Computed values

With HSE06, we obtain for ruthenium cobalt nickel silicide (RuCo2Ni2Si10) (R3m, no. 160) (under 3 GPa) an average DOS within approximately ±0.4 eV of the Fermi level of 0.200 states/eV per atom.

With PBEsol, we obtain for ScPdSb2 (P4/nmm) an average DOS within approximately ±0.4 eV of the Fermi level of 0.586 states/eV per atom and a frequency of the highest optical mode at Γ in the computed cell of 183.6 cm-1.

With PBEsol, we obtain for Co3Ni3Cu2 intermetallic (Pmn21, no. 31) (sheared by +0.75% between the [010] and [100] axes) an average DOS within approximately ±0.4 eV of the Fermi level of 1.148 states/eV per atom, a spin polarization around the Fermi energy of -65.35 %, a maximum site-projected spin moment of 1.647 μB, a strain energy of 0.144 meV per atom and a τ of 0.576 GPa.

Calculations on Y3Sc3P2As3Sb (Cm) with HSE06 yield an average DOS within approximately ±0.4 eV of the Fermi level of 0.086 states/eV per atom.

With r2SCAN, we obtain for strontium manganese iridium arsenide (SrMnIrAs2) (F222, no. 22) an average DOS within approximately ±0.4 eV of the Fermi level of 0.395 states/eV per atom and a maximum site-projected spin moment of 3.209 μB.

With r²SCAN+SOC, we obtain for NbW2Al intermetallic (I4/mmm, no. 139) an average DOS within approximately ±0.4 eV of the Fermi level of 0.846 states/eV per atom.

With LDA, we obtain for molybdenum niobium tin sulfide (Mo2NbSnS8) (Amm2, no. 38) (uniaxially strained by -1.6% along [001]) an average DOS within approximately ±0.4 eV of the Fermi level of 0.459 states/eV per atom.

Calculations on NpSn3 intermetallic (P4/mmm, no. 123) with LDA yield an average DOS within approximately ±0.4 eV of the Fermi level of 1.806 states/eV per atom and a maximum site-projected spin moment of 3.597 μB. Experiment gives NpSn3 (Pm-3m) an ordered moment of 0.28 μB (for Np).

With r²SCAN-L, we obtain for CoPt2Ni3GeSi5 (Pmm2) an average DOS within approximately ±0.4 eV of the Fermi level of 0.293 states/eV per atom.

Calculations on HfZr3STe7 (P3m1) (at 3 GPa) with MGGAC yield an average DOS within approximately ±0.4 eV of the Fermi level of 0.234 states/eV per atom.

With MS-B86bl, we obtain for NbCoNiAl intermetallic (P-43m, no. 215) (remark: doubtful) an average DOS within approximately ±0.4 eV of the Fermi level of 0.530 states/eV per atom.

Calculations on MgMnRu4Ga2 intermetallic (P4/mmm, no. 123) (ordered P4/mmm structure with 67% unlike-atom pairs) with r2SCAN yield an average DOS within approximately ±0.4 eV of the Fermi level of 0.729 states/eV per atom, a spin polarization around the Fermi energy of 25.99 % and a maximum site-projected spin moment of 3.092 μB.

With HSE06, we obtain for ZrTi3Co2Ni2Ge4 (Pm, no. 6) (under 1.5 GPa) an average DOS within approximately ±0.4 eV of the Fermi level of 0.441 states/eV per atom.

Calculations on Ti8Fe2InGa5 intermetallic (I4/mmm, no. 139) with r²SCAN+rVV10 yield an average DOS within approximately ±0.4 eV of the Fermi level of 0.679 states/eV per atom.

With r2SCAN, we obtain for MnCu2 intermetallic (P21/m, no. 11) an average DOS within approximately ±0.4 eV of the Fermi level of 0.364 states/eV per atom and a maximum site-projected spin moment of 3.679 μB.

Calculations on Pd8Ga2Bi intermetallic (C2/m, no. 12) (cell parameters taken from Pd8Si2Bi) with r2SCAN yield an average DOS within approximately ±0.4 eV of the Fermi level of 0.388 states/eV per atom.

Calculations on iron indium gallium selenide (Fe2InGa3Se8) (C2, no. 5) (NM calculation) with r2SCAN yield an average DOS within approximately ±0.4 eV of the Fermi level of 0.799 states/eV per atom.

With PBEsol, we obtain for Ir4Mn intermetallic (C2/m, no. 12) (under 8 GPa) an average DOS within approximately ±0.4 eV of the Fermi level of 0.923 states/eV per atom and a maximum site-projected spin moment of 2.059 μB.

With r2SCAN, we obtain for Co9ZnGa2 intermetallic (P4/mmm, no. 123) (under 8 GPa) an average DOS within approximately ±0.4 eV of the Fermi level of 0.925 states/eV per atom, a spin polarization around the Fermi energy of -74.07 % and a maximum site-projected spin moment of 1.739 μB.

With r2SCAN, we obtain for La6AsP4Bi (C2/m, no. 12) an average DOS within approximately ±0.4 eV of the Fermi level of 0.123 states/eV per atom.

Calculations on Zn5Ir6Al (Immm) (+2% uniaxial strain along [100]) with r²SCAN+D3(BJ)-ATM yield an average DOS within approximately ±0.4 eV of the Fermi level of 0.654 states/eV per atom, a strain energy of 4.766 meV per atom and a longitudinal stress in uniaxial tension (+) or compression (−) of 5.725 GPa.

With PBEsol, we obtain for Zr5CrN6 (C2/m) (on the lattice of Ti5CrN6) an average DOS within approximately ±0.4 eV of the Fermi level of 0.427 states/eV per atom.

With HSE06, we obtain for Hf5Al4 (P63/mcm) an average DOS within approximately ±0.4 eV of the Fermi level of 0.602 states/eV per atom.

With PBEsol, we obtain for In7PBi4Sb2 (R3m) an average DOS within approximately ±0.4 eV of the Fermi level of 0.124 states/eV per atom.

Calculations on TaNb3S5Te3 (P3m1, no. 156) with r²SCAN+D3(BJ) yield an average DOS within approximately ±0.4 eV of the Fermi level of 0.663 states/eV per atom.

Calculations on Ta2TiWCo8 intermetallic (P-4m2, no. 115) (under 4 GPa) with PBEsol yield an average DOS within approximately ±0.4 eV of the Fermi level of 1.440 states/eV per atom, a spin polarization around the Fermi energy of -7.36 % and a maximum site-projected spin moment of 0.250 μB.

Calculations on Mn4Be3S6Se (R3m, no. 160) with PBEsol yield an average DOS within approximately ±0.4 eV of the Fermi level of 0.432 states/eV per atom, a spin polarization around the Fermi energy of -27.38 % and a maximum site-projected spin moment of 4.197 μB.

Calculations on Ni6In2Sn4BiSb (P1, no. 1) with r2SCAN yield an average DOS within approximately ±0.4 eV of the Fermi level of 0.437 states/eV per atom.

With r2SCAN, we obtain for zirconium arsenide (Zr3As4) (I-43d, no. 220) (uniaxially strained by -0.8% along [001]) an average DOS within approximately ±0.4 eV of the Fermi level of 0.210 states/eV per atom, a strain energy of 0.713 meV per atom and a longitudinal stress in uniaxial tension (+) or compression (−) of -1.441 GPa.

Calculations on Pt8SbP2 (C2/m) with LDA yield an average DOS within approximately ±0.4 eV of the Fermi level of 0.427 states/eV per atom.

With r2SCAN, we obtain for Li14MnCuO9 (P3) (+2% biaxial strain in the (0001) plane) (remark: doubtful: the cells may be in different spin or electronic states, so their differences needn't come from the stated change) an average DOS within approximately ±0.4 eV of the Fermi level of 0.203 states/eV per atom, a spin polarization around the Fermi energy of 18.08 %, a maximum site-projected spin moment of 3.754 μB and a strain energy of 0.375 meV per atom.

Calculations on VZnHgGa intermetallic (I4/mmm, no. 139) with HSE06 yield an average DOS within approximately ±0.4 eV of the Fermi level of 0.259 states/eV per atom.